Computed values

Q: What does r2SCANh give for ZnGa14GeN16 in Pmm2?
A: The theoretical band gap is 2.56 eV.

Q: What does r2SCAN+U give for monoclinic Sm2MnAlO6 (samarium manganese aluminum oxide) in P21/c?
A: The calculated density is 7.14 g/cm³ and the E_hull (compound itself excluded from the hull) is 31 meV/atom.

Q: What does r2SCAN+U+rVV10 give for monoclinic PbCu2O3 (lead copper oxide) in C2/m?
A: The largest site-resolved magnetic moment is 0.69 μB, the μ_0M_s is 0.00 T and the E(lowest non-FM order) − E(FM) is -11.4 meV per magnetic atom.

Q: What does learned potential, on a structure that it relaxed and DFT didn't give for tetragonal Ag2Al6Au2Cu6Ni3 (110) in I4/mmm (slab: large)?
A: The O adsorption energy from a machine-learned potential (geometry optimized with that potential, not DFT) is -0.61 eV.

Q: What does r2SCAN meta-GGA give for rhombohedral SeTe2Tm2 in R-3m?
A: The E_f is -1.72 eV per atom.

Task: estimate the r2SCAN+rVV10 result for interstitial Cu in tetragonal Hg4Li8PbSn3Te16 in P-4 (remark: with one Li atom pushed out of its site).
Answer: relaxation volume of one Cu interstitial -7.2 Å^3

Task: estimate the r2SCAN meta-GGA result for MnP-type PdSn.
Answer: calculated density 9.60 g/cm³, E_hull (compound itself excluded from the hull) -45 meV/atom, atomization energy per atom 4.19 eV per atom and total density of states (TDOS) at E_F 0.25 per eV per atom

Q: What does r2SCAN meta-GGA give for triclinic FMgNSe2Y2 in P-1?
A: The shear modulus is 48 GPa and the Young's modulus (Y) is 121 GPa.

Task: estimate the r2SCAN meta-GGA result for tetragonal LaCuPd2S4 (lanthanum copper palladium sulfide) in P42/mmc.
Answer: E_f -1.05 eV per atom

Q: What does r2SCAN meta-GGA give for ScSn2 in P6222?
A: The E_f is -0.40 eV per atom.

Q: What does r2SCAN meta-GGA give for tetragonal Ca3CdO4 (calcium cadmium oxide) in I4/mmm?
A: The bulk modulus K is 123 GPa.

Task: estimate the r2SCAN meta-GGA result for Cr2V4N7 in P-6m2.
Answer: shear modulus 269 GPa and Young's modulus (Y) 632 GPa